Relaxed structures from a DFT study of B on Ga's site in GaAl3P4 (P-43m)

They can include metastable forms and reference structures, such as a clean host or a free molecule. Learned potentials proposed many of the starting structures, and made any amorphous part.

A periodic cell (Al18BGa5P24), relaxed in r2SCAN with forces of up to 0.18 eV/Å left:
48
Lattice="-5.4726 -5.4726 5.4726 -5.4726 5.4726 5.4726 -5.4726 0 -10.9453" pbc="T T T"
Al -8.153 0.019 -8.254
P -6.87 1.404 -6.825
Al -8.267 -2.792 -5.495
Ga -5.493 0.001 -5.454
Al -8.267 2.802 -5.471
P -9.751 -4.269 -4.282
P -12.34 -1.363 -4.076
P -6.88 -1.41 -4.113
P -9.574 1.372 -4.107
P -4.08 1.355 -4.067
Al -10.958 -2.794 -2.792
Al -10.941 2.803 -2.804
Al -8.209 -0.01 -2.739
Al -2.678 -0.002 -2.676
Al -5.469 2.732 -2.733
P -9.574 -1.415 -1.408
P -4.105 -1.365 -1.364
P -12.309 1.408 -1.419
P -6.845 1.359 -1.358
P -9.587 4.118 -1.374
Al -8.207 -2.757 -0.002
Ga -10.945 -0.002 -0.049
Ga -5.468 -0.003 0.041
Al -8.208 2.749 -0.003
P -1.195 -1.179 1.194
P -12.309 -1.362 1.358
P -6.838 -1.416 1.403
P -9.571 1.36 1.353
P -4.106 1.408 1.412
P -6.829 4.12 1.366
Al -13.737 -0.001 2.671
Al -8.205 -0.01 2.731
Al -10.947 2.732 2.727
Al -5.456 -2.794 2.788
Al -5.475 2.804 2.795
P -9.536 -1.407 4.105
P -4.076 -1.362 4.071
P -12.335 1.357 4.062
P -6.84 1.372 4.099
P -6.666 -4.268 4.277
Ga -10.921 0.003 5.446
B -5.472 -5.462 5.47
Al -8.151 -2.79 5.487
Ga -5.472 -0.003 5.47
Al -8.145 2.802 5.465
P -9.544 1.406 6.818
Al -8.263 0.019 8.247
P -9.745 -1.183 9.744

A periodic cell (Al18BGa5P24, charge +2), relaxed in r2SCAN with forces of up to 0.13 eV/Å left:
48
Lattice="-5.4726 -5.4726 5.4726 -5.4726 5.4726 5.4726 -5.4726 0 -10.9453" pbc="T T T"
P -6.916 1.373 -6.791
Al -8.206 -2.779 -5.592
Ga -10.917 0.002 -5.464
Ga -5.485 -0.02 -5.435
Al -8.222 2.803 -5.354
P -9.501 -4.659 -4.678
P -6.898 -1.427 -4.127
P -4.083 1.327 -4.072
P -9.576 1.375 -4.101
Al -8.191 0.003 -2.761
Al -10.91 2.84 -2.831
Al -2.729 -0.02 -2.668
Al -13.708 0.147 -2.7
Al -5.423 2.693 -2.709
Al -11.215 -2.489 -2.466
P -12.215 1.442 -1.453
P -9.522 -1.38 -1.37
P -4.14 -1.39 -1.382
P -6.848 1.359 -1.362
P -9.588 4.136 -1.385
P -14.991 -0.778 -0.796
Al -8.205 -2.795 0.016
Ga -5.52 -0.062 -0.001
Ga -10.911 0.038 -0.016
B -0.254 0.016 -0.001
Al -8.229 2.747 -0.031
P -1.28 -1.194 1.215
P -6.851 4.151 1.347
P -12.203 -1.391 1.387
P -6.863 -1.429 1.409
P -4.108 1.343 1.363
P -9.554 1.379 1.37
Al -5.76 2.483 2.485
Al -13.665 -0.088 2.682
Al -8.232 -0.034 2.733
Al -2.732 -0.005 2.713
Al -10.97 2.719 2.714
Al -5.497 -2.799 2.794
P -9.547 -1.41 4.122
P -4.115 -1.376 4.079
P -12.347 1.348 4.052
P -6.874 1.349 4.149
P -6.759 -4.248 4.264
Ga -10.919 0.008 5.423
Al -8.192 -2.777 5.488
Al -8.207 2.808 5.47
P -9.587 1.416 6.821
P -6.906 -1.332 6.863

A periodic cell (Al36BGa11P48), relaxed in r2SCAN:
96
Lattice="5.4726 10.9453 5.4726 5.4726 5.4726 -10.9453 -5.4726 10.9453 -5.4726" pbc="T T T"
Al 0.011 13.749 -13.736
P 1.374 15.061 -12.316
Al 2.738 19.162 -10.955
B 5.473 5.484 -10.943
Al 2.793 8.162 -10.932
Ga -0.001 10.957 -10.941
Al 2.737 13.694 -10.942
Ga 0.002 16.428 -10.948
P 4.105 9.591 -9.579
P 1.367 12.333 -9.566
P -1.371 15.064 -9.577
P 4.099 15.069 -9.57
P 1.372 17.8 -9.579
P 4.108 20.524 -9.577
Al 2.795 5.492 -8.27
Al 5.463 8.163 -8.27
Al -0.011 8.227 -8.203
Al 2.739 10.957 -8.208
Al -0.004 13.704 -8.198
Al 5.477 13.697 -8.213
Al 2.73 16.433 -8.197
Al 5.484 19.162 -8.202
Al 2.745 21.904 -8.214
Al -2.797 10.965 -8.149
P 6.84 9.547 -6.885
P 4.116 23.299 -6.879
P 4.105 6.853 -6.847
P 1.369 9.592 -6.842
P -1.372 12.326 -6.842
P 4.105 12.335 -6.846
P 1.363 15.072 -6.819
P 6.843 15.063 -6.842
P 4.097 17.808 -6.836
P 1.374 20.54 -6.84
P 6.874 20.501 -6.826
Al 2.742 2.753 -5.484
Ga 0.003 5.485 -5.474
Al 2.747 8.23 -5.477
Al -2.791 8.276 -5.463
Ga -0.002 10.957 -5.47
Ga 5.502 10.96 -5.501
Al -2.797 13.633 -5.482
Al 2.739 13.695 -5.463
Al 8.271 13.752 -5.482
Ga 5.475 16.434 -5.473
Al 2.724 19.165 -5.457
Ga -0.028 16.432 -5.444
P -4.274 12.162 -4.274
P 9.748 15.227 -4.273
P 1.378 6.861 -4.107
P -1.37 9.588 -4.1
P 4.126 9.6 -4.112
P 1.368 12.327 -4.099
P 6.888 12.354 -4.123
P -1.413 15.019 -4.107
P 4.107 15.068 -4.101
P 1.35 17.825 -4.058
P 6.837 17.803 -4.097
P 4.061 20.548 -4.071
Al -2.793 10.951 -2.794
Al 0.013 2.689 -2.679
Al -2.735 5.475 -2.736
Al 2.737 5.485 -2.735
Al 0.002 8.221 -2.735
Al 5.481 8.223 -2.734
Al 2.75 10.96 -2.742
Al -0.01 13.688 -2.736
Al 5.488 13.693 -2.749
Al 2.732 16.43 -2.728
Al -0.01 19.224 -2.675
P 1.369 4.118 -1.367
P -1.376 6.857 -1.374
P 4.099 6.862 -1.369
P 1.375 9.596 -1.375
P -1.401 12.316 -1.4
P 4.112 12.335 -1.374
P 1.367 15.052 -1.367
P 6.873 15.075 -1.411
P -1.372 17.797 -1.373
P 4.067 17.828 -1.358
P 1.2 20.699 -1.199
Ga -0.001 5.49 -0.002
Al 2.733 8.225 0.003
Ga 0 10.959 0
Ga 5.473 10.959 0.003
Al 2.742 13.691 0.009
Ga -0.001 16.427 0
P 1.374 6.853 1.372
P 4.102 9.591 1.37
P 1.401 12.319 1.4
P 6.849 12.331 1.365
P 4.12 15.026 1.401
P 1.37 17.797 1.37
Al 2.736 5.473 2.735
Al 2.794 10.952 2.796
P 4.273 12.163 4.274

A periodic cell (Al18BGa5P24), relaxed in HSE06:
48
Lattice="-5.4726 -5.4726 5.4726 -5.4726 5.4726 5.4726 -5.4726 0 -10.9453" pbc="T T T"
Al -8.153 0.019 -8.254
P -6.87 1.404 -6.825
Al -8.267 -2.792 -5.495
Ga -5.493 0.001 -5.454
Al -8.267 2.802 -5.471
P -9.751 -4.269 -4.282
P -12.34 -1.363 -4.076
P -6.88 -1.41 -4.113
P -9.574 1.372 -4.107
P -4.08 1.355 -4.067
Al -10.958 -2.794 -2.792
Al -10.941 2.803 -2.804
Al -8.209 -0.01 -2.739
Al -2.678 -0.002 -2.676
Al -5.469 2.732 -2.733
P -9.574 -1.415 -1.408
P -4.105 -1.365 -1.364
P -12.309 1.408 -1.419
P -6.845 1.359 -1.358
P -9.587 4.118 -1.374
Al -8.207 -2.757 -0.002
Ga -10.945 -0.002 -0.049
Ga -5.468 -0.003 0.041
Al -8.208 2.749 -0.003
P -1.195 -1.179 1.194
P -12.309 -1.362 1.358
P -6.838 -1.416 1.403
P -9.571 1.36 1.353
P -4.106 1.408 1.412
P -6.829 4.12 1.366
Al -13.737 -0.001 2.671
Al -8.205 -0.01 2.731
Al -10.947 2.732 2.727
Al -5.456 -2.794 2.788
Al -5.475 2.804 2.795
P -9.536 -1.407 4.105
P -4.076 -1.362 4.071
P -12.335 1.357 4.062
P -6.84 1.372 4.099
P -6.666 -4.268 4.277
Ga -10.921 0.003 5.446
B -5.472 -5.462 5.47
Al -8.151 -2.79 5.487
Ga -5.472 -0.003 5.47
Al -8.145 2.802 5.465
P -9.544 1.406 6.818
Al -8.263 0.019 8.247
P -9.745 -1.183 9.744

A periodic cell (Al18BGa5P24, charge +2), relaxed in HSE06:
48
Lattice="-5.4726 -5.4726 5.4726 -5.4726 5.4726 5.4726 -5.4726 0 -10.9453" pbc="T T T"
P -6.923 1.377 -6.789
Al -8.21 -2.786 -5.603
Ga -10.915 0 -5.465
Ga -5.494 -0.016 -5.427
Al -8.223 2.805 -5.347
P -9.491 -4.665 -4.678
P -6.909 -1.437 -4.132
P -4.082 1.326 -4.07
P -9.578 1.374 -4.099
Al -8.192 0.001 -2.764
Al -10.902 2.852 -2.835
Al -2.727 -0.014 -2.661
Al -13.713 0.157 -2.696
Al -5.422 2.687 -2.701
Al -11.23 -2.472 -2.461
P -12.207 1.451 -1.463
P -9.518 -1.382 -1.367
P -4.144 -1.392 -1.388
P -6.849 1.35 -1.359
P -9.592 4.14 -1.373
P -14.981 -0.778 -0.792
Al -8.201 -2.798 0.019
Ga -5.511 -0.061 0.001
Ga -10.912 0.042 -0.021
B -0.247 0.017 0.001
Al -8.227 2.746 -0.032
P -1.278 -1.192 1.215
P -6.859 4.155 1.35
P -12.192 -1.396 1.387
P -6.855 -1.432 1.409
P -4.106 1.35 1.369
P -9.554 1.378 1.367
Al -5.772 2.478 2.488
Al -13.665 -0.103 2.679
Al -8.228 -0.035 2.728
Al -2.73 -0.005 2.71
Al -10.973 2.716 2.71
Al -5.488 -2.805 2.791
P -12.355 1.344 4.044
P -9.54 -1.409 4.121
P -4.114 -1.375 4.074
P -6.885 1.346 4.161
P -6.749 -4.247 4.263
Ga -10.927 0.004 5.417
Al -8.188 -2.782 5.484
Al -8.21 2.818 5.474
P -9.587 1.41 6.81
P -6.921 -1.32 6.86

A periodic cell (Al18BGa5P24), relaxed in DD-RSH-CAM:
48
Lattice="-5.4726 -5.4726 5.4726 -5.4726 5.4726 5.4726 -5.4726 0 -10.9453" pbc="T T T"
Al -8.146 0.023 -8.258
P -6.879 1.414 -6.822
Al -8.266 -2.794 -5.499
Ga -5.498 0 -5.456
Al -8.273 2.807 -5.466
P -9.746 -4.263 -4.281
P -6.887 -1.415 -4.11
P -9.569 1.374 -4.098
P -4.073 1.351 -4.068
Al -10.968 -2.799 -2.801
Al -10.935 2.811 -2.805
Al -8.209 -0.012 -2.734
Al -2.675 -0.002 -2.674
P -9.58 -1.428 -1.418
P -4.11 -1.362 -1.368
P -12.309 1.416 -1.431
P -6.839 1.361 -1.364
P -9.578 4.116 -1.37
Ga -10.945 0 -0.057
Al -8.208 -2.755 -0.003
Ga -5.47 -0.002 0.05
Al -8.206 2.741 -0.003
P -1.2 -1.185 1.194
P -12.306 -1.364 1.359
P -6.837 -1.427 1.413
P -9.575 1.362 1.357
P -4.106 1.416 1.424
P -6.834 4.117 1.366
Al -10.935 -2.741 2.736
Al -13.74 -0.003 2.665
Al -8.207 -0.011 2.728
Al -10.953 2.73 2.73
Al -5.448 -2.799 2.794
Al -5.478 2.809 2.8
P -9.526 -1.417 4.106
P -4.067 -1.358 4.065
P -12.344 1.351 4.061
P -6.847 1.374 4.093
P -6.669 -4.264 4.275
Ga -10.917 0 5.447
B -5.474 -5.461 5.472
Al -8.146 -2.795 5.494
Ga -5.469 0.002 5.467
Al -8.146 2.807 5.459
P -9.535 1.411 6.818
P -6.873 -1.356 6.871
Al -8.268 0.02 8.252
P -9.745 -1.184 9.744

A periodic cell (Al18BGa5P24, charge +2), relaxed in DD-RSH-CAM with forces of up to 0.13 eV/Å left:
48
Lattice="-5.4726 -5.4726 5.4726 -5.4726 5.4726 5.4726 -5.4726 0 -10.9453" pbc="T T T"
P -6.928 1.38 -6.789
Al -8.211 -2.79 -5.604
Ga -10.913 -0.001 -5.464
Ga -5.496 -0.016 -5.426
Al -8.224 2.808 -5.347
P -9.49 -4.662 -4.675
P -6.914 -1.442 -4.131
P -4.078 1.327 -4.066
P -9.574 1.377 -4.096
Al -8.192 0.001 -2.765
Al -10.9 2.854 -2.837
Al -2.726 -0.016 -2.66
Al -13.714 0.158 -2.693
Al -5.421 2.685 -2.7
Al -11.23 -2.477 -2.466
P -12.207 1.456 -1.469
P -9.516 -1.39 -1.374
P -4.142 -1.394 -1.391
P -6.851 1.351 -1.36
P -9.589 4.139 -1.375
P -14.98 -0.78 -0.794
Al -8.201 -2.799 0.019
Ga -5.509 -0.06 0.005
Ga -10.911 0.04 -0.025
B -0.249 0.017 0.001
Al -8.227 2.746 -0.032
P -1.28 -1.194 1.217
P -12.191 -1.399 1.39
P -6.858 -1.435 1.412
P -9.552 1.38 1.369
P -4.103 1.357 1.377
P -6.861 4.155 1.35
Al -5.772 2.484 2.494
Al -13.666 -0.103 2.676
Al -8.227 -0.035 2.728
Al -2.73 -0.005 2.71
Al -10.974 2.716 2.709
Al -5.487 -2.805 2.79
P -12.36 1.347 4.039
P -9.536 -1.413 4.118
P -4.11 -1.378 4.071
P -6.888 1.346 4.161
P -6.751 -4.244 4.26
Ga -10.926 0.005 5.415
Al -8.187 -2.782 5.486
Al -8.21 2.819 5.474
P -9.584 1.413 6.811
P -6.926 -1.32 6.863
